{"compound": "CBrN", "space_group": "R3m", "method": "SevenNet-0+D3(BJ) (machine-learned potential)", "Hill shear modulus [GPa]": 5.78, "Young's modulus (Voigt–Reuss–Hill average) [GPa]": 15.10, "C11 [GPa]": 9.95, "C12 [GPa]": 5.20, "C13 [GPa]": 3.78, "C33 [GPa]": 121.4}
{"compound": "CuAu7", "space_group": "I4/mmm, no. 139", "method": "DFT-PBEsol", "Hill shear modulus [GPa]": 27.48, "Young's modulus (Voigt–Reuss–Hill average) [GPa]": 78.33, "C11 [GPa]": 194.3, "C12 [GPa]": 163.2, "C13 [GPa]": 164.0, "C33 [GPa]": 196.1}
{"compound": "La4CoBi2", "space_group": "I4/mmm", "method": "SevenNet-l3i5 (machine-learned potential)", "Hill shear modulus [GPa]": 9.36, "Young's modulus (Voigt–Reuss–Hill average) [GPa]": 26.44, "C11 [GPa]": 66.84, "C12 [GPa]": 37.81, "C13 [GPa]": 40.72, "C33 [GPa]": 88.30}
{"compound": "MgMnSe2", "space_group": "P-4m2", "method": "PET-OMat-S (machine-learned potential)", "Hill shear modulus [GPa]": 13.45, "Young's modulus (Voigt–Reuss–Hill average) [GPa]": 36.75, "C11 [GPa]": 68.41, "C12 [GPa]": 28.21, "C13 [GPa]": 40.22, "C33 [GPa]": 55.94}
{"compound": "Ni3CoFe", "space_group": "Cmcm, no. 63", "method": "PET-OMat-S (machine-learned potential)", "Hill shear modulus [GPa]": 92.15, "Young's modulus (Voigt–Reuss–Hill average) [GPa]": 236.4, "VRH Poisson's ratio": 0.283, "v_L (polycrystal) [km/s]": 5.878, "transverse acoustic velocity v_T in polycrystalline form [km/s]": 3.234, "Θ_D (elastic) [K]": 483.1}
{"compound": "Pt7Ta6", "space_group": "R-3m, no. 166", "method": "PET-OMat-S (machine-learned potential)", "Hill shear modulus [GPa]": 55.00, "Young's modulus (Voigt–Reuss–Hill average) [GPa]": 153.1, "C11 [GPa]": 408.4, "C12 [GPa]": 181.9, "C13 [GPa]": 126.0, "C33 [GPa]": 433.7}
{"compound": "Mo15Ti", "space_group": "Pm-3m, no. 221", "method": "PET-OMAD-S (machine-learned potential)", "Hill shear modulus [GPa]": 89.04, "Young's modulus (Voigt–Reuss–Hill average) [GPa]": 238.6, "C11 [GPa]": 411.4, "C12 [GPa]": 165.9, "C44 [GPa]": 71.66, "VRH Poisson's ratio": 0.340}
{"compound": "NiMnCo2Fe6", "space_group": "I4mm, no. 107", "system": "ordered I4mm structure with 71% unlike-atom pairs", "method": "PET-OMat-S (machine-learned potential)", "Hill shear modulus [GPa]": 68.55, "Young's modulus (Voigt–Reuss–Hill average) [GPa]": 181.6, "largest normal-mode wavenumber at the simulation cell's Brillouin-zone center [cm⁻¹]": 306.4, "relative energy vs. the P4mm ordering with 0% heteroatomic pairs [meV atom⁻¹]": 2.682, "VRH Poisson's ratio": 0.325, "v_L (polycrystal) [km/s]": 5.661}